According to PET-OMAD-S (machine-learned potential), TiAuIn (F-43m, No. 216) (remark: without LO-TO splitting) has a highest zone-center phonon frequency of 201 cm⁻¹.
According to GAM, LiRh₂Mg (Fm-3m, No. 225) has an elastic constant C44 of 48.99 GPa and a Poisson's ratio (Hill average) of 0.328.
According to HSE06, Cu₂HgTiS₄ (I-42m, No. 121) has a volume of 20.5 Å³ per atom.
At the r2SCAN level, Pb₂ClF₅ (I4mm, No. 107) (remark: without LO-TO splitting) shows a highest zone-center phonon frequency of 488 cm⁻¹.
According to r2SCAN, NiAs-type titanium monosulphide (-2.4% equibiaxial strain in (10-10)) has a lattice constant c of 6.262 Å, a density of 4.584 g/cm³, a mean distance to the nearest neighbour of 2.445 Å, a shortest distance from S to its first shell of neighbours of 2.445 Å, a longest distance from S to its first shell of neighbours of 2.467 Å and a strain normal to the (10-10) plane of 2.494 %. When unstrained TiS (NiAs type, P63/mmc) is measured, a = 3.299, c = 6.38 Å. When unstrained TiS (P63/mmc) is measured, the density is 4.57 g/cm³ (x-ray).
At the MACE-MPA-0 (machine-learned potential) level, OsAgO₄ (I-4, No. 82) (remark: doubtful: it relaxed to a cell whose proportions differ from the given one's by over 8%) shows a lowest optical phonon at the zone centre (negative if imaginary) of 26.86 cm⁻¹.
At the r2SCAN level, Mg3CuGa3Ge2 (P-62m) shows a density of 5.221 g/cm³, a mean distance to the nearest neighbour of 2.616 Å, a lattice constant a of 6.702 Å, a lattice constant c of 4.013 Å and a mean distance from the Cu site to its 9 nearest neighbours of 2.609 Å.
At the PET-OMat-S (machine-learned potential) level, TiZn₂Ga (P4/mmm, No. 123) (remark: without LO-TO splitting) shows a highest zone-center phonon frequency of 265 cm⁻¹.
According to HSE06, Mg₄NiGa (I422, No. 97) has a computed band gap of 0.00 eV.
At the PET-OMAD-S (machine-learned potential) level, Al4N3P (Pm) (remark: without LO-TO splitting) shows a highest zone-center phonon frequency of 718 cm⁻¹.
At the PBEsol+D3 level, beta-gallium sesquiselenide (Cc, No. 9) (+1.5% equibiaxial strain in (010)) shows an energy relative to the unstrained cell of 3.093 meV/atom and a mean in-plane stress, positive in tension of 1.311 GPa.
At the WC level, NbNiB4 (Cmmm) (on the lattice of ZrNiB4) shows a computed band gap of 0.00 eV.
At the HSE06 level, Ca₂AlBiO₆ (I4/m, No. 87) (in the Sr₂AlBiO₆ lattice) shows a computed smallest direct gap of 2.542 eV.
At the OFR2 level, Si2GeSn (R3m) (at 8 GPa) shows a computed band gap of 0.00 eV.
At the r2SCAN level, TiNbSb (I4/mmm, No. 139) shows a formation energy of -0.47 eV per atom.
According to PBEsol, Cs₂PbCl₂At₂ (I4/mmm, No. 139) has an elastic constant C13 of 4.39 GPa, an elastic constant C33 of 24.16 GPa, an elastic constant C44 of 1.24 GPa and a Poisson's ratio (Hill average) of 0.345.
At the HSE06 level, Sc2Ag3 (I4/mmm) (at 2.5 GPa) (remark: without LO-TO splitting) shows a highest zone-center phonon frequency of 240 cm⁻¹.
At the HSE06 level, Sn3Be3Se4Te2 (P3m1) shows a mean electron effective mass of 0.53 electron masses.
At the PBEsol level, Zr₆PtAg (Pm-3, No. 200) shows a volume of 20.0 Å³ per atom.
According to PBEsol, CaZn₄Se₄Te (Imm2, No. 44) (+3% shear, axes [100] and [010]) (remark: doubtful) has a mean electronic relative permittivity of 7.083 and a long-wavelength refractive index (mean over directions) of 2.662.
According to PBEsol, BaCaH₂O₂At₂ (Cm, No. 8) (remark: without LO-TO splitting) has a highest zone-center phonon frequency of 3624 cm⁻¹.
According to PBEsol, ZrTaMo₂ (Fm-3m, No. 225) has a density of states within about 0.2 eV of the Fermi level of 1.118 states/eV per atom, a mean Fermi velocity of 5.313 10⁵ m/s, a shear modulus (Hill average) of 47.23 GPa, a Young's modulus (Hill average) of 131.4 GPa, an elastic constant C11 of 303.1 GPa and an elastic constant C12 of 149.5 GPa.
At the AM05 level, BaSr₂CaPt (P4/mmm, No. 123) shows a density of states within about 0.2 eV of the Fermi level of 0.713 states/eV per atom.
According to r2SCAN, Ga2O3 (P63/mmc) has a formation energy of -2.01 eV per atom. Measurements on Ga2O3 (C2/m) find a formation enthalpy of -1080 kJ/mol, or -2.24 eV/atom (298 K).
At the ωB97X level, YZrTaO₆ (P4₂nm, No. 102) (in the ScZrTaO₆ lattice) shows a computed band gap of 10.53 eV.
At the HISS+SOC level, Zr₂InAl (I-4m2, No. 119) shows a computed band gap of 0.00 eV.
At the HSE06 level, Sc₄AsP₂Te (Cmmm, No. 65) shows a bulk modulus of 93 GPa.
At the PET-OMat-S (machine-learned potential) level, BaCaSi₄ (I-4m2, No. 119) shows a formation energy of -0.32 eV per atom.
According to PET-MAD-S 1.6 (machine-learned potential), MgCd2BeTe4 (Pm) has a volume of 31.4 Å³ per atom.
At the PET-OMat-S (machine-learned potential) level, CoAu3 (R-3m) shows a formation energy of 0.15 eV per atom.
At the PBEsol level, PbSn₃Te₄ (Cmmm, No. 65) (remark: without LO-TO splitting) shows a highest zone-center phonon frequency of 116 cm⁻¹.
According to r²SCAN+rVV10, Ca₃Tl₃SeS₂Cl₃ (Cm, No. 8) (+2% [100] uniaxial strain) has a volume of 28.3 Å³ per atom.